monoclinic Na<sub>4</sub>H<sub>2</sub>O<sub>2</sub>BrCl (Pm), -2% uniaxial deformation along [010] | CAM-B3LYP | average volume per atom: 16 Å3/atom
tetragonal Li<sub>2</sub>TlSbO<sub>4</sub> (I-42m), fixed Li<sub>2</sub>TlAsO<sub>4</sub> cell | DFT-LDA | calculated E<sub>g</sub>: 1.2 eV
rhombohedral TaZrCrMo<sub>3</sub> (R3m), fixed HfZrCrMo<sub>3</sub> cell | PET-OMat-S (machine-learned potential) | lowest zone-center optical phonon frequency (negative if imaginary): 116.2 1/cm
Ni2CuAl3 (P2/m) | DFT (r2SCAN) | cell length a: 4.087 Å | b lattice parameter: 2.893 Å | unit-cell edge length c: 6.456 Å | density: 5.999 g/cc | average distance from each atom to its closest neighbor: 2.480 Å | avg. distance from Cu to its 14 NNs: 2.679 Å
tetragonal Ca<sub>2</sub>AlC<sub>4</sub> (I4/mmm) | DFT (PBEsol) | average volume per atom: 14 Å3/atom
Ca2Au (I4/mmm) | optB88-vdW | average volume per atom: 28 Å3/atom
tetragonal RuPd<sub>2</sub>NiGe<sub>2</sub> (P-4m2) | GAM | formation energy: -0.3 eV per atom
cubic TaVMoRu (F-43m) | DFT (PBEsol) (remark: doubtful) | average band velocity magnitude at E<sub>F</sub>: 3.062 10⁵ m/s